formula & system & functional & remark & polar soft-mode frequency ω$_{SM}$ along a [cm⁻¹] & soft phonon frequency for polarization along b [cm⁻¹] & soft-mode frequency along the c axis [cm⁻¹] & relative contribution of the soft mode to the lattice dielectric constant along a & soft-mode fraction of the ionic dielectric tensor component ε$_{ion}$,bb & c-axis soft-mode contribution normalized to the c-axis ionic dielectric constant \\
\hline
(110)-stacked superlattice of perovskite-structured BaTiO$_3$ and BaSnO$_3$ & 2 and 2 cation planes in turn, stress-free, space group Pma2, pseudocubic axes a ≤ b & PBEsol & the same calculation in r2SCAN+rVV10 missed its lab check; the cell is polar, so this may be a frozen ferroelectric's response & 76 & 76 & 132 & 0.15 & 0.15 & 0.27 \\
Sb-substituted anatase TiO$_2$ with 4 of the Ti atoms replaced and 1 removed in every 12 formula units & most stable configuration found, fully relaxed cell, P1 symmetry, ideal anatase axes with a ≤ b & PBEsol & the same calculation in r2SCAN+rVV10 missed its lab check & 264 & 281 & 259 & 0.15 & 0.10 & 0.10 \\
anatase-based superlattice with TiO$_2$ and SnO$_2$ layers parallel to the (100) plane & 2 and 2 cation planes in turn, stress-free, space group Pmna, the ideal anatase cell's axes & r2SCAN+rVV10 & this method missed its lab check & 262 & 86 & 293 & 0.46 & 0.29 & 0.51 \\
perovskite-phase PbTiO$_3$ with Zr occupying 2 of the Ti sites in 8 formula units & one quasi-random atomic arrangement, vanishing stress tensor, symmetry P4mm, pseudo-cubic axes a, b, c from shortest to longest & r2SCAN+rVV10 & this method missed its lab check; functionals give different forms of the perovskite cell; the cell is polar, so this may be a frozen ferroelectric's response & 71 & 71 & 148 & 0.22 & 0.22 & 0.17 \\
SrTiO$_3$-based perovskite alloy with 4 Ba on the Sr sublattice and 4 Zr on the Ti sublattice per 8 formula units & space group P1, single quasi-random configuration, relaxed stress-free cell, referred to pseudocubic axes a ≤ b ≤ c & r2SCAN+rVV10 & this method missed its lab check; the cell is polar, so this may be a frozen ferroelectric's response; omits the quantum motion that keeps real SrTiO3 non-polar & 65 & 114 & 185 & 0.12 & 0.18 & 0.21 \\
(Sb, Li) co-doped rutile TiO$_2$ with 3 Sb and 1 Li on Ti sites in 16 formula units & lowest-energy configuration found, relaxed to zero stress, space group C2, parent rutile axes with a ≤ b & r2SCAN+rVV10 & this method missed its lab check; the rutile cell can't hold a distortion that may lower it; undoped rutile TiO2 comes out much too soft & 56 & 56 & 115 & 0.52 & 0.58 & 0.43 \\
perovskite CaTiO3 with 1 Zn for Ti and 2 Nb for Ti in 8 formula units & lowest arrangement found, stress-free, space group P1, pseudocubic axes a ≤ b ≤ c & PBEsol & the same calculation in r2SCAN+rVV10 missed its lab check; the cell is polar, so this may be a frozen ferroelectric's response & 74 & 58 & 58 & 0.17 & 0.32 & 0.29 \\
perovskite CaTiO3 with 6 Nd for Ca and 6 Al for Ti in 8 formula units & one quasi-random cell, stress-free, space group Pm, pseudocubic axes a ≤ b ≤ c & r2SCAN+rVV10 & this method missed its lab check & 179 & 166 & 166 & 0.22 & 0.18 & 0.23 \\